First-principles data

* hydroxylated α-cristobalite SiO2(101) (single silanols, 4.9 OH/nm²), surface O atom (bonded to Si, and to Al of the adsorbate; 0.4 Å below the adsorbate-free surface's top heavy atom) beside the adsorbed product of the step Al-O-H* + HfCl4 → Al-O-HfCl3* + HCl (earlier: AlMe3 monomer binds at O-H and loses Me as CH4, then H2O replaces the grafted group's Me with OH, releasing CH4 (twice)), coverage = 0.61/nm2: PBEsol ΔSCF on r2SCAN+rVV10 geometries (remark: its lab check passed, but had no case like this; the product may have lower forms) O 1s core ionization energy (relative to the vacuum level of the surface with no adsorbate, calibrated using one experimental peak) 536.96 eV, oxygen 1s core-electron binding energy shift (ΔCEBE) from the same level in the substrate -0.98 eV